r²SCAN + SOC gives free holes in monoclinic ordered Ba0.5Sr0.25Ca0.25Te [P2/m] a highest power factor over relaxation time (300 K) of 5.6 ×10¹⁰ W/(m K² s), a highest power factor over relaxation time (600 K) of 16 ×10¹⁰ W/(m K² s) and a highest power factor over relaxation time (900 K) of 27 ×10¹⁰ W/(m K² s).

HSE predicts that Pb2O3 [R-3] has an electronic permittivity of 4.99, a refractive index of 2.23, a birefringence of 0.168, a reflectance below the gap of 0.146 and an electronic polarisability of 12.1 Å³ per formula unit.

HSE06 + SOC gives free holes in monoclinic SnH5C2PO3 [Cc] a Seebeck coefficient at 900 K (doping 1e+18 per cm³) of 819 μV/K, a Seebeck coefficient at 900 K (doping 1e+19 per cm³) of 620 μV/K, a Seebeck coefficient at 900 K (doping 1e+20 per cm³) of 422 μV/K and a Seebeck coefficient at 900 K (doping 1e+21 per cm³) of 221 μV/K.

r²SCAN gives V3B4 [Immm] (at 600 K) (remark: metallic, and in good metals electrons carry most of the heat; by r2SCAN, their part is 72 W/(m K) at 300 K; the lattice part leaves out scattering by electrons, so may be too high) a lattice thermal conductivity (a) of 49 W/(m K), a lattice thermal conductivity (b) of 44 W/(m K) and a lattice thermal conductivity (c) of 32 W/(m K).

HSE06 + SOC gives tetragonal Tl2HgSnSe4 [I-42m] a undoped conductivity over relaxation time (600 K) of 0.00049 ×10¹⁸ per Ω m s and a undoped conductivity over relaxation time (900 K) of 0.018 ×10¹⁸ per Ω m s.

r²SCAN+rVV10 predicts that rhombohedral Sc3In3ZrSe8 [R-3m] (evaluated at temperature T = 300 K) has a frequency below which heat is carried (50%) of 55 cm-1 and a frequency below which heat is carried (90%) of 219 cm-1.

r²SCAN and HSE06 predicts that tetragonal Ba2CuSi2O7 [P-421m] has an elastic constant (C11) of 166 GPa, an elastic constant (C12) of 77.6 GPa, an elastic constant (C13) of 62.7 GPa, an elastic constant (C33) of 120 GPa, an elastic constant (C44) of 39.5 GPa and an elastic constant (C66) of 56.1 GPa.

r²SCAN + SOC gives holes in Na6(SO4)2ClF [Fm-3m] (remark: The holes are so heavy that they may hop rather than move in bands, which the calculation assumes) a Seebeck coefficient at 600 K (doping 1e+18 per cm³) of 929 μV/K, a Seebeck coefficient at 600 K (doping 1e+19 per cm³) of 731 μV/K, a Seebeck coefficient at 600 K (doping 1e+20 per cm³) of 532 μV/K and a Seebeck coefficient at 600 K (doping 1e+21 per cm³) of 331 μV/K.

HSE06 + SOC predicts that holes in TlBr [Cmcm] has a highest power factor over relaxation time (with a coefficient of at least 100 microvolt per K, 300 K) of 5.2 ×10¹⁰ W/(m K² s) and a highest power factor over relaxation time (with a coefficient of at least 100 microvolt per K, 600 K) of 19 ×10¹⁰ W/(m K² s).

r²SCAN+rVV10 predicts that tetragonal MnInAlTe4 [I-4] (evaluated at temperature T = 300 K) has a median free path (heat carriers) of 82 nm, a median speed (heat carriers) of 1.6 km/s and a median lifetime (heat carriers) of 47 ps.

HSE06 + SOC predicts that WMoSe4 [Cmm2] has a undoped conductivity over relaxation time (a, 900 K) of 0.0015 ×10¹⁸ per Ω m s, a undoped conductivity over relaxation time (b, 900 K) of 0.0012 ×10¹⁸ per Ω m s and a undoped conductivity over relaxation time (c, 900 K) of 0.0015 ×10¹⁸ per Ω m s.

r²SCAN + SOC predicts that cubic hafnium disulfide [Fd-3m] (remark: The undoped crystal's own electrons and holes change the coefficient by 10 μV/K or more up to 10¹⁸ per cm³ at 900 K, and the second set's often at heavier doping and lower temperature too. Those values hang on the gap, and on giving electrons and holes the same relaxation time. r2SCAN usually makes a gap too narrow. HSE06 gives these bands a gap of 1.37 eV) has a undoped carriers of each sign (600 K) of 1.2e+16 per cm³ and a undoped carriers of each sign (900 K) of 4.4e+17 per cm³.

r²SCAN+rVV10 gives monoclinic C8H8Br2 [P21/c] (remark: without LO-TO splitting) a highest zone-center phonon of 3174 cm⁻¹.

r²SCAN predicts that tetragonal BaDy2PdO5 [P4/mbm] has a mean on site force constant (Ba) of 95 N/m, a mean on site force constant (Dy) of 220 N/m, a mean on site force constant (Pd) of 404 N/m and a mean on site force constant (O) of 171 N/m.

r²SCAN gives orthorhombic Ba4AgCuO6 [Cmcm] a static dielectric constant of 16.

r²SCAN gives CaAu2(SO4)4 [C2/m] (at 600 K) a median free path (heat carriers) of 4.6 nm, a median speed (heat carriers) of 2.1 km/s and a median lifetime (heat carriers) of 2.2 ps.